Q: What does r2SCAN+rVV10 give for Ag1 Ca1 Hg2 O6 Sr1 Y1 (P2_1/m, No. 11)?
A: The density is 6.75 g/cm^3 and the cohesive energy Ec is 4.60 eV atom⁻¹.

Task: estimate the r2SCAN result for BaLaYSiO3N2 (Fmmm).
Answer: density 6.07 g/cm^3, energy relative to the most stable decomposition products 98 meV atom⁻¹ and cohesive energy Ec 6.26 eV atom⁻¹

Task: estimate the r2SCAN+U result for Sr9Fe5WO21 (Cm).
Answer: density 5.69 g/cm^3, energy relative to the most stable decomposition products 6 meV atom⁻¹ and DOS at EF 0.07 per eV per atom

Task: estimate the r2SCAN+rVV10 result for BiZn6IO8F8 (P2/m).
Answer: density 6.06 g/cm^3, energy relative to the most stable decomposition products 43 meV atom⁻¹ and cohesive energy Ec 3.61 eV atom⁻¹

Q: What does r2SCAN give for Ta2W3Sn (P4/nmm)?
A: The density is 15.61 g/cm^3, the energy relative to the most stable decomposition products is 132 meV atom⁻¹, the cohesive energy Ec is 7.15 eV atom⁻¹ and the DOS at EF is 0.63 per eV per atom.

Q: What does r2SCAN give for Al3 Ir1 Lu2 (P6_3/mmc, No. 194)?
A: The density is 9.51 g/cm^3, the energy relative to the most stable decomposition products is -17 meV atom⁻¹, the cohesive energy Ec is 5.27 eV atom⁻¹ and the DOS at EF is 0.36 per eV per atom.

Q: What does r2SCAN give for YNiH3 (Cmcm)?
A: The density is 5.38 g/cm^3, the energy relative to the most stable decomposition products is 5 meV atom⁻¹, the cohesive energy Ec is 3.72 eV atom⁻¹ and the DOS at EF is 0.18 per eV per atom.

Q: What does r2SCAN+rVV10 give for LaPaC2 (R-3m)?
A: The density is 9.01 g/cm^3, the energy relative to the most stable decomposition products is 71 meV atom⁻¹, the cohesive energy Ec is 6.99 eV atom⁻¹ and the DOS at EF is 0.49 per eV per atom.